compound & symmetry & case & theory & remark & relative energy vs. the C2/m polymorph [meV/atom] \\
\hline
Al1 Cu1 & Pm-3m & - & MACE-MPA-0 (machine-learned potential) & - & 61.49 \\
bismuth diselenide (BiSe2) & P6_3/mmc & - & SCAN & doubtful: it includes the strain energy of another functional's geometry & 270.6 \\
CaIrO3-type gallium sesquioxide & - & - & GFN1-xTB (tight binding) & - & 351.9 \\
paraelectric lithium metaniobate & - & - & vdW-DF-cx & doubtful: it includes the strain energy of another functional's geometry & -34.38 \\
rutile titanium(IV) oxide & - & - & MACE-MPA-0+D3(BJ) (machine-learned potential) & - & -0.03 \\
AlTaO4 & Pbcn & - & LDA & doubtful: it includes the strain energy of another functional's geometry & -40.78 \\
6H-carborundum & - & P63mc before relaxation & PBEsol & - & -674.6 \\
beta-tungsten diphosphide & - & - & optB86b-vdW & doubtful: it includes the strain energy of another functional's geometry & -14.16 \\
HfZrO4 & I41/a & - & r²SCAN & doubtful: it includes the strain energy of another functional's geometry & -28.35 \\
ordered PbS0.5Se0.5 & P4/mmm & - & SevenNet-l3i5 (machine-learned potential) & - & 5.46 \\
indium(II) telluride (InTe) & P6_3/mmc & - & LDA & - & -17.37 \\
N2 Nb1 Ti1 & I4_1/amd & - & PET-OMAD-S (machine-learned potential) & - & 1.51 \\
niobium diarsenide (NbAs2) & Pa-3 & - & PBEsol & doubtful: it includes the strain energy of another functional's geometry & 776.6 \\
M'-yttrium orthotantalate & P2/c & - & LDA & doubtful: it includes the strain energy of another functional's geometry & -111.0 \\
aluminum(III) oxide (Al2O3) & R3m & - & SevenNet-0 (machine-learned potential) & - & 89.15 \\
BNT (NaBiTi2O6) & P4mm & - & LDA & doubtful: it includes the strain energy of another functional's geometry & -74.18 \\
akimotoite (magnesium metasilicate) & R-3 & - & PBE & doubtful: it includes the strain energy of another functional's geometry & -131.4 \\
tetradymite-type Sb2SeTe2 & R-3m & - & r²SCAN+rVV10 & doubtful: it includes the strain energy of another functional's geometry & -50.82 \\
Nb2 S5 & C2 & - & MACE-MPA-0 (machine-learned potential) & - & -73.71 \\
Ba2 Bi1 O6 Ta1 & R-3 & - & TPSS & doubtful: it includes the strain energy of another functional's geometry & 0.46 \\
y-YPS & - & - & PBE & doubtful: it includes the strain energy of another functional's geometry & 10.92 \\
CuAu-ordered Ga0.5Al0.5N & - & - & WC & doubtful: it includes the strain energy of another functional's geometry & -165.9 \\
titanium trialuminide (TiAl3) & Pmm2 & - & LAK & doubtful: it includes the strain energy of another functional's geometry & -102.0 \\
epsilon-titanium(II) oxide & - & - & WC & - & -71.53 \\
ordered Mg0.5Zn0.5O & R-3m & - & LDA & doubtful: it includes the strain energy of another functional's geometry & 4.57 \\
Ni1 Pd1 & R-3m & - & MACE-MPA-0 (machine-learned potential) & - & 35.10 \\
In1 O6 Sr2 Ta1 & I4/m & - & MACE-MPA-0 (machine-learned potential) & - & 4.45 \\
In1 Na1 & Pm-3m & - & PBE & doubtful & 17.76 \\
molybdenum diarsenide (MoAs2) & Pa-3 & - & LAK & doubtful: it includes the strain energy of another functional's geometry & 388.1 \\
elemental selenium (Se) & Pm-3m & - & PBE+D3(BJ) & - & 2.23 \\
tellurium (Te) & P3_121 & - & PET-OMAD-S (machine-learned potential) & doubtful: it includes the strain energy of another functional's geometry & 3.26 \\
ZrTiC2 & R-3m & - & PET-OMAD-S (machine-learned potential) & - & -14.16 \\